Calculated properties

DFT-HSE06 gives a neutral gold vacancy (site 1 of 7) in orthorhombic Au$_{13}$Pd$_3$ in Amm2, no. 38 (32-site supercell, μ_Pd at the Pd-rich limit) (remark: doubtful: it includes the strain energy of another functional's geometry) an E$_f$ of 0.71 eV.

DFT-PBEsol gives nickel-site platinum in a sheet of NiS$_2$ (substitution level 1/8) an energy of substitution of 0.00 eV.

DFT-r2SCAN predicts that Si substituting for O in corundum-type Ti2O3 in R-3c (1 in 24) has an energy of substitution of 9.38 eV.

mBEEF gives Hf2Ta3V2C7 in R3m (remark: doubtful: it includes the strain energy of another functional's geometry) a formation energy per atom of -0.67 eV/atom.

optB88-vdW predicts that zirconium-site tungsten in trigonal Zr$_2$Y$_3$N$_4$ in P-3m1, no. 164 (substitution level 1/8) (remark: doubtful: it includes the strain energy of another functional's geometry) has an energy of substitution of 3.66 eV.

MACE-MPA-0+D3(BJ) (machine-learned potential) predicts that hexagonal GaCaAsO in P6$_3$mc, no. 186 has a V/N of 18.6 Å3/atom.

DFT-HSE06 predicts that a (110) surface slab of PtSi (thickness of about 8 Å, with substitution of the outermost Si by Ge) has a DOS within ~0.2 eV of E$_F$ of 0.264 states/eV per atom.

DFT-r2SCAN predicts that Ni6Co2Cu3Al in Immm (remark: doubtful: it includes the strain energy of another functional's geometry) has a formation energy per atom of -0.07 eV/atom.

DFT-PBEsol predicts that P substituting for C (site 1 of 8) in NbSi3C4 in Pm (1 in 16) has an energy of substitution of 1.05 eV.

HISS gives Hf6Ta2Si2GeC in C2 a V/N of 17.0 Å3/atom.

MACE-MPA-0 (machine-learned potential) gives monoclinic Fe$_2$RhRuP$_4$ in Pm, no. 6 a V/N of 12.5 Å3/atom.

DFT-r2SCAN gives tetragonal Mo$_3$Ti$_5$ in P4/mmm, no. 123 a unit-cell edge length a of 3.222 Å, a length of lattice vector c of 12.54 Å, a density of 6.725 g cm⁻³, an average nearest-neighbor distance of 2.683 Å and a minimum distance between any two atoms of 2.646 Å.